Simulation summary

| formula | space group | case | functional | D(E) averaged from about 0.4 eV below to about 0.4 eV above E<sub>F</sub> [states/eV per atom] |
|---|---|---|---|---|
| Hf<sub>2</sub>TiInC | P4/mmm | neutral C vacancy (VC), 30-atom supercell | HSE06 hybrid DFT | 0.522 |
| Ir2Ni3Cu3Al8 | P4mm | - | optPBE-vdW | 0.336 |
| Ru<sub>7</sub>Ir<sub>5</sub> | P3m1 | substitutional Co on the Ru site (CoRu) (site 4 of 7), doped with 4.76% cobalt | r²SCAN-L | 0.935 |
| Mg<sub>2</sub>Au<sub>9</sub> | P-1 | neutral Mg vacancy (VMg), 33-atom supercell | r²SCAN+SOC | 0.266 |
| SrCu2O3 | Cmmm | Li substituting for Cu, 1 in 12 | DFT (PBEsol) | 0.295 |
| TaRh2Ni | P4/mmm | neutral Rh-on-Ni antisite, 32-atom cell | optPBE-vdW | 0.664 |
| Zr<sub>2</sub>TiC<sub>3</sub> | I4/mmm | neutral Zr vacancy (VZr), 30-atom supercell | DFT (PBEsol) | 0.280 |
| Sr<sub>2</sub>IrPt<sub>3</sub>Al<sub>4</sub> | P-4m2 | - | DFT (PBEsol) | 0.459 |